Calculated properties

Ge3Si7C2 (space group #8), neutral vacancy on the silicon sublattice (V_Si) (site 4 of 7), 36-atom simulation cell; r2SCAN; maximum atomic displacement in the host lattice 0.335 Å
Cd4Zn3S5Te2 (space group #160), neutral copper interstitial defect (Cu_i), 42-atom simulation cell; r2SCAN; maximum atomic displacement in the host lattice 0.117 Å
Pb3Zr2TiO9 (space group #156), neutral lithium interstitial defect (Li_i), 30-atom simulation cell; r2SCAN; maximum atomic displacement in the host lattice 0.753 Å
RbLiPbCl6 (space group #149), neutral krypton interstitial defect (Kr_i), 27-atom simulation cell; r2SCAN; maximum atomic displacement in the host lattice 0.477 Å
Ba3Ru4Ga4 (space group #121), neutral interstitial gallium (Ga_i), 33-atom simulation cell; r2SCAN; maximum atomic displacement in the host lattice 0.773 Å
NiCu3 (space group #12), neutral helium interstitial defect (He_i), 32-atom simulation cell; r2SCAN; maximum atomic displacement in the host lattice 0.204 Å
Zr4TiNbN6 (space group P3m1), neutral Nb-on-Zr antisite (site 4 of 4), 48-atom cell; r2SCAN (remark: doubtful: the cells may differ in a second way, such as a distortion that only some of them made, so their differences needn't come from the stated change); maximum atomic displacement in the host lattice 0.139 Å
Ta2MoAlN2 (space group #129), neutral vacancy on the aluminum sublattice (V_Al), 48-atom simulation cell; r2SCAN; maximum atomic displacement in the host lattice 0.261 Å
Zr3HfO8 (space group #25), neutral vacancy on the oxygen sublattice (V_O) (site 2 of 6), 24-atom simulation cell; PBEsol; maximum atomic displacement in the host lattice 0.089 Å
Ba2IrPt3Ge4 (space group #115), neutral interstitial platinum (Pt_i), 30-atom simulation cell; r2SCAN; maximum atomic displacement in the host lattice 0.673 Å
Cs2AgIrCl6 (space group #225), neutral copper interstitial defect (Cu_i), 30-atom simulation cell; PBEsol; maximum atomic displacement in the host lattice 1.032 Å
CsHSe (space group #160), neutral interstitial hydrogen (H_i), 36-atom simulation cell; HSE06; maximum atomic displacement in the host lattice 1.536 Å
LaYBC2 (space group I4mm), neutral La-on-Y antisite, 25-atom cell; r2SCAN; maximum atomic displacement in the host lattice 0.111 Å
Si8C7Ge (space group F-43m), neutral C interstitial, 64-atom cell; r2SCAN; maximum atomic displacement in the host lattice 0.643 Å
Hf3Ge (space group #1), neutral interstitial hafnium (Hf_i), 32-atom simulation cell; r2SCAN (remark: doubtful: the result may have an error that comes from the set-up or the analysis); maximum atomic displacement in the host lattice 2.487 Å
CaYTeSe (space group R3m), neutral N interstitial, 28-atom cell; r2SCAN; maximum atomic displacement in the host lattice 0.384 Å